DFT results

Formula, Case, Method, Remark, Initial-state contribution to the O 1s binding energy shift from the average over O atoms in the defect-free film [eV], Initial-state O 1s core-level shift (CLS) from the same atom's binding energy in the pristine structure [eV]
"a-InGaZnO4 (low density, 5.24 g/cc)", "O atom (bonded to 1 In, 1 Ga and 2 Zn; to 2 In and 2 Zn without the defect; 2.44 Å from the defect) at an O vacancy holding two H (charge +2; as one H on metal and a hydroxyl; the missing O was bonded to 2 Ga and 1 Zn; nearest metals Ga at 1.9 Å, Ga at 1.9 Å, Zn at 2.6 Å, In at 3.6 Å and Ga at 3.8 Å)", r2SCAN, "not checked against measurements; a learned potential made the glass; without the cell's charged background, about 0.2 eV higher per unit of positive charge; with the core hole its sign may differ", 0.23, 0.60